Q: What does WC give for Al2YLaO6 (I-42m, No. 121) (remark: doubtful: it includes the strain energy of another functional's geometry)?
A: The formation energy is -3.4 eV per atom.

Task: estimate the GGA-PBE result for AgPO3 (Fd-3m, No. 227).
Answer: formation energy -1.1 eV per atom

Task: estimate the GGA-PBEsol result for Sn3GeO8 (P2).
Answer: formation energy -1.7 eV per atom

Task: estimate the PET-OMat-S (machine-learned potential) result for PbCuLa (P63/mmc, No. 194).
Answer: formation energy -0.4 eV per atom

Q: What does GGA-PBEsol give for ZrHf2Ge2O10 (R3m, No. 160)?
A: The formation energy is -2.6 eV per atom.

Q: What does PBE+U give for Ag2NiSiO4 (Pc)?
A: The formation energy is -1.6 eV per atom.

Q: What does GGA-PBEsol give for IrPb (P6/mmm)?
A: The formation energy is 0.3 eV per atom.

Task: estimate the PW91 result for ordered Hf0.5Zr0.5N (P4/mmm, No. 123) (P4/mmm site ordering, fraction of unlike pairs = 22%) (remark: doubtful: it includes the strain energy of another functional's geometry).
Answer: formation energy -2.0 eV per atom